HSE06 on r2SCAN geometries gives an O atom (bonded to 1 In and 2 Ga; 2.89 Å from the defect) at an O vacancy holding one H (charge -1; as H on metal; the missing O was bonded to 2 In, 1 Ga and 1 Zn; nearest metals Ga at 1.8 Å, In at 2.1 Å, In at 2.2 Å, Zn at 2.2 Å and In at 3.5 Å) in amorphous multicomponent oxide with In, Ga and Zn cations in a mole ratio of 5:1:3 (remark: such values missed their lab check; a learned potential made the glass; it may ionize in a larger cell; metals trap two of the electrons, and in HSE06 such forms are almost never as stable as charge +1) a C_Q(¹⁷O) of 5.84 MHz.

r2SCAN+rVV10 gives an interstitial titanium atom in orthorhombic antimony trisulfide (remark: the spin is unsure; a lower state may be missing; this charge state isn't settled) a local magnetic moment on the Ti atom in charge state +3, within its PAW sphere of 0.80 μ_B and a local magnetic moment on the Ti atom in charge state -3, within its PAW sphere of 0.72 μ_B.

hybrid DFT (HSE06) predicts that V_O+H+F near the interface of amorphous SiO2 on amorphous InGaZnO4 (a-SiO2 side of interface 1, d = 1.6 Å) (remark: one site in one model) has an integrated spin density in charge state 0 of 0.00 μ_B.

DFT (PBEsol) predicts that Er-doped tetragonal (P42/nmc) Hf0.5Zr0.5O2 with Er on 6.25% of cation sites and compensating vacancies on 1.56% of O sites (epitaxial constraint: polar phase (111), biaxial strain -2%, orientation of lowest energy for this phase, 1 SQS, Hf15Zr15Er2O63) (remark: not checked against measurements; the tetragonal cell is distorted, and is tetragonal only on average; 4f levels left out) has a calculated energy gap (counting any defect levels) of 4.14 eV.

DFT (PBEsol) predicts that the band of the rock of CH3 bonded to Si (the highest in wavenumber of 3 such; 2 modes per cell) at the reacting site before the step O-H* + O-SiMe2(NMe2)* → (O)2SiMe2* + HNMe2 (earlier: SiMe2(NMe2)2 binds at O-H and loses NMe2 as HNMe2) on amorphous InGaZnO4 with a surface OH density of 6.9 nm⁻² (1.2 nm² supercell) (remark: such values missed their lab check in r2SCAN+rVV10; one small patch, and a learned potential made the glass) has a mean harmonic wavenumber weighted by IR intensity of 814 cm^-1.

PBE0-D3(BJ)//ωB97X-D3(BJ) gives the reaction of MoO2Cl2 with PH3 to form MoO2(PH2)Cl and HCl in the gas phase (remark: the same calculation in ωB97M-V missed its lab check on activation energies) a singlet TS enthalpy relative to isolated reactants (T = 298 K) of 101.2 kJ mol⁻¹.

HSE06 on r2SCAN geometries predicts that SiGe (F-43m) with V replacing 3.12% of the Si atoms (7.3×10²⁰ cm⁻³) (atomically ordered alloy, neutral dopants on a regular lattice, r2SCAN cell of the dopant-free crystal, SOC off) (remark: not checked against measurements) has a band velocity at EF normalised to the undoped value after correction for band folding by the dopant array of 0.80, a spectral weight of the unfolded band at the Fermi surface of 81 %, a V band character at EF of 10 % and a band weight on replaced host atom (undoped, at FS) of 1.3 %.

DD-r2SCAN predicts that an iridium substitutional on tin in rutile tin dioxide (P42/mnm, #136) (N↑ − N↓ equivalent to 2 μB at q = +1 and 1 μB at q = 0) has a configuration coordinate displacement ΔQ for the +1/0 transition of 1.15 amu^½ Å and a maximum atomic displacement between charge states +1 and 0 of 0.05 Å.